Compound & Space group & System & Functional & Remark & Result & measured \\
\hline
sodium monouranate & I4/mmm & - & BLYP & - & relative permittivity εr (electronic contribution, averaged over directions) 3.787; zero-frequency electronic refractive index (directional average) 1.946; optical birefringence (extraordinary minus ordinary) -0.296 & - \\
GaAsO4 & C2221 & - & r2SCAN+D3(BJ)-ATM & - & relative permittivity εr (electronic contribution, averaged over directions) 2.801; zero-frequency electronic refractive index (directional average) 1.674 & - \\
Cd3MgS3Se & P3m1 & biaxially strained by +2.4% in the (0001) plane, cell otherwise fixed & PBEsol & doubtful & relative permittivity εr (electronic contribution, averaged over directions) 5.984; zero-frequency electronic refractive index (directional average) 2.446 & - \\
GaAgSO5 & C2/c & using the AgInSO5 cell parameters & PBEsol & doubtful & relative permittivity εr (electronic contribution, averaged over directions) 3.727; zero-frequency electronic refractive index (directional average) 1.930 & - \\
PbPdF6 & R-3 & biaxial ε∥ = +1%, (0001) plane & SG4 & - & relative permittivity εr (electronic contribution, averaged over directions) 3.771; zero-frequency electronic refractive index (directional average) 1.942 & - \\
B2CSe & I-42d & at 5 GPa & r2SCAN & doubtful & relative permittivity εr (electronic contribution, averaged over directions) 8.211; zero-frequency electronic refractive index (directional average) 2.865 & - \\
Mg3SeS2 & Cmcm & - & HLE16 & - & relative permittivity εr (electronic contribution, averaged over directions) 4.821; zero-frequency electronic refractive index (directional average) 2.196 & - \\
Y4In2O9 & Cm & - & r2SCAN & - & relative permittivity εr (electronic contribution, averaged over directions) 4.324; zero-frequency electronic refractive index (directional average) 2.079 & - \\
PbCaRb2O4 & P2/m & - & LDA & doubtful & relative permittivity εr (electronic contribution, averaged over directions) 4.371; zero-frequency electronic refractive index (directional average) 2.091 & - \\
Na2CuAg3Cl6 & C2 & - & PBEsol & doubtful & relative permittivity εr (electronic contribution, averaged over directions) 3.569; zero-frequency electronic refractive index (directional average) 1.889 & - \\
HgRbCsGeSe4 & I222 & - & r2SCAN+D3(BJ)-ATM & - & relative permittivity εr (electronic contribution, averaged over directions) 5.245; zero-frequency electronic refractive index (directional average) 2.290 & - \\
Sc2AgAsSe2 & I-4m2 & - & PBEsol & doubtful & relative permittivity εr (electronic contribution, averaged over directions) 8.050; zero-frequency electronic refractive index (directional average) 2.837 & - \\
NbTl2FrSe4 & I-42m & - & r2SCAN & - & relative permittivity εr (electronic contribution, averaged over directions) 5.635; zero-frequency electronic refractive index (directional average) 2.374; optical birefringence (extraordinary minus ordinary) -0.381 & - \\
SrLa2Te2F4 & I4/mmm & - & PBEsol & doubtful & relative permittivity εr (electronic contribution, averaged over directions) 6.749; zero-frequency electronic refractive index (directional average) 2.598 & - \\
Mg2CdSe3 & Immm & - & SG4 & doubtful & relative permittivity εr (electronic contribution, averaged over directions) 8.280; zero-frequency electronic refractive index (directional average) 2.877 & - \\
Ba2Cu2STe2 & C2/m & - & r2SCAN & doubtful & relative permittivity εr (electronic contribution, averaged over directions) 7.766; zero-frequency electronic refractive index (directional average) 2.787 & - \\
Y2MgO4 & Cmcm & - & r2SCAN+D3(BJ) & - & relative permittivity εr (electronic contribution, averaged over directions) 3.849; zero-frequency electronic refractive index (directional average) 1.962 & - \\
Hg4As5P3 & P1 & - & SOGGA & doubtful & relative permittivity εr (electronic contribution, averaged over directions) 16.08; zero-frequency electronic refractive index (directional average) 4.010 & - \\
Sn2TiSrBa2O9 & P-3m1 & - & r2SCAN & - & relative permittivity εr (electronic contribution, averaged over directions) 4.543; zero-frequency electronic refractive index (directional average) 2.131; optical birefringence (extraordinary minus ordinary) -0.015 & - \\
IGZO & R3m & -0.75% axial strain in the [1-100] direction & PBEsol & doubtful & relative permittivity εr (electronic contribution, averaged over directions) 4.619; zero-frequency electronic refractive index (directional average) 2.149 & unstrained InGaZnO4 (phase not stated): electronic permittivity 3.6 \\
MgCa3Se4 & Imm2 & - & r2SCAN & - & relative permittivity εr (electronic contribution, averaged over directions) 4.249; zero-frequency electronic refractive index (directional average) 2.061 & - \\
Al5P3Sb2 & I-4m2 & - & PBEsol & doubtful & relative permittivity εr (electronic contribution, averaged over directions) 10.18; zero-frequency electronic refractive index (directional average) 3.190 & - \\
In2NaKBr4 & P2/m & - & BLYP & - & relative permittivity εr (electronic contribution, averaged over directions) 3.766; zero-frequency electronic refractive index (directional average) 1.941 & - \\
zinc silicate & I-42m & - & GAM & - & relative permittivity εr (electronic contribution, averaged over directions) 3.029; zero-frequency electronic refractive index (directional average) 1.740; optical birefringence (extraordinary minus ordinary) -0.007 & Zn2SiO4 (willemite, R-3): refractive index 1.69 (at 589 nm), size of the birefringence 0.03 (at 589 nm) \\
SnInF5 & Immm & biaxial ε∥ = -1.5%, (001) plane & PBEsol & - & relative permittivity εr (electronic contribution, averaged over directions) 2.908; zero-frequency electronic refractive index (directional average) 1.705 & - \\
InAl4P3As2 & R3m & - & PBEsol+D3(BJ) & - & relative permittivity εr (electronic contribution, averaged over directions) 9.329; zero-frequency electronic refractive index (directional average) 3.054; optical birefringence (extraordinary minus ordinary) 0.015 & - \\
Nb2Cu4TlKS8 & Pm & biaxial ε∥ = +2%, (100) plane & PBEsol & - & relative permittivity εr (electronic contribution, averaged over directions) 6.184; zero-frequency electronic refractive index (directional average) 2.487 & - \\
Ba2BiSbO5 & P21 & - & r2SCAN+D4 & - & relative permittivity εr (electronic contribution, averaged over directions) 4.747; zero-frequency electronic refractive index (directional average) 2.179 & - \\
Ca2BaSeO6 & R-3 & biaxial ε∥ = +2%, (0001) plane & r2SCAN+D4 & - & relative permittivity εr (electronic contribution, averaged over directions) 3.554; zero-frequency electronic refractive index (directional average) 1.885; optical birefringence (extraordinary minus ordinary) -0.015 & - \\
SnIn4O8 & C2/m & - & PBEsol & doubtful & relative permittivity εr (electronic contribution, averaged over directions) 4.630; zero-frequency electronic refractive index (directional average) 2.152 & - \\
NaPS2 & C2/c & using the NaAsS2 cell parameters & r2SCAN & doubtful & relative permittivity εr (electronic contribution, averaged over directions) 6.831; zero-frequency electronic refractive index (directional average) 2.614 & - \\
YTlPbI6 & P312 & - & PBEsol & - & relative permittivity εr (electronic contribution, averaged over directions) 5.219; zero-frequency electronic refractive index (directional average) 2.284; optical birefringence (extraordinary minus ordinary) -0.109 & - \\